ZrNiCu4 (F-43m)
functional: EAM (force field)
isotropic aggregate VP: 4.890 km s⁻¹
isotropic aggregate VS: 2.494 km s⁻¹
Debye temperature from elastic constants: 356.2 K

SnGe (P6̄m2, No. 187)
functional: rev-vdW-DF2+SOC
calculated bandgap energy: 0.00 eV

Pt₄GeSi (P4/mmm, No. 123)
functional: DFT (PBEsol)
remark: without LO-TO splitting
highest phonon wavenumber at q = 0 (without LO–TO splitting): 389 1/cm

MnCuZn₆ (P4/mmm, No. 123)
functional: HSE06 hybrid DFT
N(E) within ~0.2 eV of EF: 0.224 states/eV per atom
electron spin polarization in an energy window around EF: -14.70 %
largest atomic spin magnetic moment: 4.199 μB